{"compound": "4H-CSi", "space_group": "P6_3mc, no. 186", "system": "Fe_{Si}, 4H polytype, charge +2, spin 1, on the hexagonal site of Si, about C3v symmetry, nucleus: Si with 4 C at 1.87 to 1.93 Å, 3.11 Å from the atom with the most spin, mean of 3 alike", "method": "DD-PBE0 on HSE06 geometries", "remark": "may be spin-contaminated", "net spin on the atom (in its Voronoi cell) [electrons]": 0.012}
{"compound": "amorphous Ga-Zn oxide (Ga:Zn = 1:1)", "system": "Zn atom (neighbours O at 1.94, 1.95, 2.05, 2.28 and 2.28 Å; nearest metal Zn at 2.76 Å; 4.37 Å from the defect) at an O vacancy (charge +1; the missing O was bonded to 2 Ga and 1 Zn; nearest metals Ga at 1.6 Å, Zn at 2.6 Å, Ga at 2.7 Å, Ga at 3.1 Å and Zn at 3.2 Å)", "method": "LAK on r²SCAN geometries", "remark": "not checked against measurements; a learned potential made the glass; the isotropic part lacks core polarization; this form is never the stable one in HSE06", "isotropic ⁶⁷Zn hyperfine coupling [MHz]": 13.0, "principal ⁶⁷Zn hyperfine value (smallest in size) [MHz]": 12.1, "principal ⁶⁷Zn hyperfine value (middle in size) [MHz]": 12.5, "principal ⁶⁷Zn hyperfine value (largest in size) [MHz]": 14.3}
{"compound": "a-SiO2 (4.1 OH/nm²)", "system": "reaction RuCpEt(CO)2 → Ru(C5H5)Et(CO)* + CO (RuCpEt(CO)2 = dicarbonyl(cyclopentadienyl)(ethyl)ruthenium) at a full inhibitor layer of (dimethylamino)trimethylsilane (bound by SiMe3(NMe2) + H* → SiC3H9* + C2H7N; 2.8 per nm²), in-plane cell area 1.45 nm²", "method": "r²SCAN+rVV10", "remark": "not checked against measurements; from a constrained structure, not a true saddle; one patch of a glass that a learned potential made; the slab has a lower form", "transition-state energy (relative to the separated reactants) [eV]": 4.13, "activation barrier (from the adsorbed state) [eV]": 4.73, "shift of the transition-state energy by the inhibitor (inhibited less uninhibited surface, each at its best site) [eV]": 2.79}
{"compound": "antipolar Pbca HfO2 co-doped with 3.12% Al and 3.12% Gd on the cation sublattice and charge-compensated by 1.56% vacancies on the O sublattice", "system": "cell and ions relaxed to zero stress, single Hf30AlGdO63 SQS cell", "method": "DFT-PBEsol", "remark": "not checked against measurements", "shortest edge of the pseudocubic cell [Å]": 4.999, "middle edge of the pseudocubic cell [Å]": 5.059, "longest edge of the pseudocubic cell [Å]": 5.214}
{"compound": "nitrogen vacancy near the SiO2/GaN(1-100) interface", "system": "depth 4.4 Å in GaN from interface 2, 4 Ga nearest neighbours", "method": "DFT-HSE06", "remark": "one site in one model", "net spin moment (charge state +2) [μB]": 1, "shortest distance across the vacancy, Ga-Ga (charge state +2) [Å]": 3.48, "largest Hirshfeld spin of one atom, on Ga (charge state +2) [μB]": 0.16}
{"compound": "gaseous Ni(EtCp)⁻", "system": "triplet, anion of: (ethylcyclopentadienyl)nickel", "method": "r²SCAN-D4//ωB97X-D3(BJ)", "remark": "the singlet is spin-contaminated, so the true gap is probably about twice this; a ground state's spin is unsure", "electronic energy of the singlet relative to the triplet [eV]": 0.17}
{"compound": "a-InGaZnO4 model prepared by cooling at 3 K/ps", "system": "O atom (bonded to 1 In, 2 Ga and 1 Zn; 3.60 Å from the defect) at interstitial H (charge -1; as H on metal; nearest metals Zn at 1.7 Å, In at 2.0 Å, Ga at 2.4 Å, Zn at 3.0 Å and Ga at 3.1 Å)", "method": "DFT-r2SCAN", "remark": "not checked against measurements; a learned potential made the glass; usually not the lowest form at this charge; without the cell's charged background, about 0.2 eV higher per unit of positive charge; with the core hole its sign may differ", "initial-state O 1s binding-energy shift (relative to its element's mean in the defect-free film) [eV]": -0.05, "initial-state O 1s binding-energy shift (relative to the same atom without the defect) [eV]": -0.07}
{"compound": "dissociation of adsorbed SiI3CH3 into adsorbed SiI2CH3 and I on Cu(111)", "method": "harmonic transition-state theory on RPBE//rev-vdW-DF2", "log10 of the backward rate constant in s⁻¹ (300 °C, per site at unit coverages)": 8.0, "log10 of the reaction probability per collision from the gas (300 °C)": -11.1}